DFT results

At the transition-state theory on optB88-vdW//r2SCAN+rVV10 level, the reaction Ru(EtCp)2 → Ru(EtCp)* + EtCp* (Ru(EtCp)2 = bis(ethylcyclopentadienyl)ruthenium) on clean a-HfO₂ surface (1.19 nm² cell, gas at 10 Pa) (remark: r2SCAN+rVV10 missed its lab check on sticking probabilities; a lower path may exist; crowded by its periodic images; one patch of a glass that a learned potential made) shows an activation energy of the reaction from the adsorbed state, from the local Arrhenius slope at 250 °C of 2.31 eV, a log10 of the rate constant from the adsorbed state in s⁻¹ at 250 °C of -9.1 and a log10(forward TOF / s⁻¹) at 250 °C, without the back reaction of -9.4.